r2SCAN meta-GGA gives LaZn3P3 in Pnma a hole mass (along c) of 0.47 m_e, a hole mass (along b) of 0.64 m_e and a hole mass (along a) of 0.98 m_e.

r2SCAN meta-GGA predicts that Hf3Zr3CoGa2 in P-62m has a nearest neighbours (Zr–Co) of 2.56 Å and a nearest neighbours (Hf–Ga) of 2.90 Å.

r2SCAN+rVV10 gives 119Sn Mössbauer spectroscopy of Al2SnOCl6 in P21/c an isomer shift against CaSnO3 or SnO2 (Sn) of 4.05 mm/s, a quadrupole splitting (Sn) of 1.03 mm/s, a field gradient Vzz (Sn) of -12.0 ×10²¹ V/m² and a field gradient's asymmetry (Sn) of 0.46.

r2SCAN meta-GGA gives double perovskite Ba2YBiO6 in Fm-3m a gap slope with pressure of 65.9 meV/GPa, a computed gap slope with log volume of -8.47 eV and a hydrostatic bulk modulus of 128 GPa.

r2SCAN meta-GGA gives BaZrZn4 in P6/mmm a mean Bader basin volume (Ba) of 30.9 Å³, a mean Bader basin volume (Zr) of 15.9 Å³ and a mean Bader basin volume (Zn) of 21.6 Å³.

r2SCAN meta-GGA predicts that Au8ZnGe2 in C2/m has a resistivity times mean free path along worst axis of 16.2 ×10⁻¹⁶ Ω m².

r2SCAN meta-GGA gives La3ScAl8 in R3m an interband ε2 (0.5 eV) of 67, an interband ε2 (0.75 eV) of 64, an interband ε2 (1 eV) of 50, an interband ε2 (1.25 eV) of 38, an interband ε2 (1.5 eV) of 38 and an interband ε2 (2 eV) of 28.

r2SCAN meta-GGA predicts that La2Pd3ZnGe4 in P-4m2 has a states at the Fermi level per eV per atom of its element (La 5d) of 0.47, a states at the Fermi level per eV per atom of its element (La 4f) of 0.092, a states at the Fermi level per eV per atom of its element (Pd 4d) of 0.22, a states at the Fermi level per eV per atom of its element (Zn 3d) of 0.011, a states at the Fermi level per eV per atom of its element (Ge 4s) of 0.048 and a states at the Fermi level per eV per atom of its element (Ge 4p) of 0.35.

HSE06 hybrid DFT gives thiospinel CuTi2S4 in Fd-3m a computed band gap of 0.0 eV. In the lab, it shows a band gap of 0 eV (spinel, metallic, no gap).

r2SCAN+U predicts that SrCrF6 in C2/m has a net moment of 0.2 μB/atom.

r2SCAN meta-GGA predicts that Y4IrAg3 in P4/mmm has a colour CIELAB (L*) of 70, a colour CIELAB (a*) of 7, a colour CIELAB (b*) of 7 and a colour CIELAB (C*) of 10.

r2SCAN meta-GGA predicts that Tl2MnCr2Se6 in C2/m has a magnetisation of 0.39 T and a spin polarisation at Fermi level of 76 %.

r2SCAN+U predicts that Fr3CeF6 in C2/m has a volume of 27 Å³/atom.

r2SCAN meta-GGA predicts that MgV2Pt9 in P4/mmm has a nearest neighbours (V–Pt) of 2.69 Å, a nearest neighbours (Pt–Pt) of 2.74 Å and a nearest neighbours (Mg–Pt) of 2.75 Å.

r2SCAN+U predicts that Li2Ni2PtO6 in C2/m has an energy of formation of -1.3 eV/atom.

r2SCAN meta-GGA predicts that Ti3Ru4Si in R-3m has an elastic constant (C11) of 416 GPa, an elastic constant (C12) of 157 GPa, an elastic constant (C13) of 169 GPa, an elastic constant (C33) of 397 GPa, an elastic constant (C44) of 149 GPa and an elastic constant (C14) of 24.4 GPa.

r2SCAN meta-GGA predicts that Rb2KCaF5 in P4/mmm has an energy of formation of -3.3 eV/atom.

r2SCAN+U+rVV10 predicts that VBr4 in P-42m has an energy above hull of 78 meV/atom and a density of 3.67 g/cm³.

r2SCAN+rVV10 predicts that TlGdP2S6 in P21 has an other spins edge below the valence band top of 0.02 eV and an other spins edge above the conduction band bottom of 0.10 eV.

r2SCAN meta-GGA gives MgAl2(PO4)2(OH)2·8H2O in P-1 a bulk modulus of 63 GPa.

r2SCAN+rVV10 predicts that KNaZrS3 in C2/c has a hole mass (at 6° from [10−1]) of 0.95 m_e, a hole mass (at 4° from [101]) of 1.3 m_e and a hole mass (along b) of 2.0 m_e.

r2SCAN meta-GGA gives ReGa3 in P42/mnm a permittivity at 633 nm (ε1) of 8.7 and a permittivity at 633 nm (ε2) of 8.9.

r2SCAN meta-GGA predicts that HoZn3P3 in P63/mmc has an energy of formation of -0.8 eV/atom.

r2SCAN meta-GGA gives BaPbCd2F8 in I-4m2 a field gradient Vzz (F) of -3.70 ×10²¹ V/m² and a field gradient's asymmetry (F) of 0.71.

r2SCAN+U shifted to the HSE06 gap predicts that Na3Sc2MoO6 in C2/m has a refractive index at 589 nm (perpendicular to the ab plane) of 1.93, a refractive index at 589 nm (along a) of 2.09 and a refractive index at 589 nm (along b) of 2.09.

HSE06 hybrid DFT gives ordered Rb0.2K0.8I in I4/mmm a computed least direct gap of 4.99 eV, a computed band gap with spin-orbit coupling of 4.65 eV and a computed least direct gap with spin-orbit coupling of 4.65 eV.

r2SCAN+rVV10 gives RbBi2 in Fd-3m an absorption of a small sphere in water (400 to 700 nm) of 58 μm²/μm³ and an absorption of a small sphere in water (700 to 1350 nm) of 1.2 μm²/μm³.

r2SCAN meta-GGA gives Zr2Pd2AlBi in I-42d a shear modulus of 55.6 GPa, a Young's modulus of 144 GPa, a Poisson ratio of 0.30, a density of 8.23 g/cm³, a hydrostatic bulk modulus of 120 GPa and a universal anisotropy index of 0.09.

r2SCAN meta-GGA predicts that Mg14ZnAl in Amm2 has a colour CIELAB (L*) of 96, a colour CIELAB (a*) of 0.00, a colour CIELAB (b*) of 0.00 and a colour CIELAB (C*) of 0.00.

r2SCAN meta-GGA predicts that Sc2MnInC in P4/mmm (remark: metallic, and in good metals electrons carry most of the heat) has a bulk over shear modulus of 1.29, a longitudinal sound speed of 6.28 km/s, a transverse sound speed of 3.88 km/s, a mean sound speed of 4.28 km/s, a Debye temperature of 496 K and a minimum lattice thermal conductivity of 1.2 W/(m K).

r2SCAN + spin-orbit coupling gives Co3Ni2Pd2 in C2/m a spin magnetisation of 1.10 T.

r2SCAN meta-GGA gives Sr2PtCu in P21/m a colour CIELAB (L*) of 74, a colour CIELAB (a*) of 2, a colour CIELAB (b*) of 6 and a colour CIELAB (C*) of 7.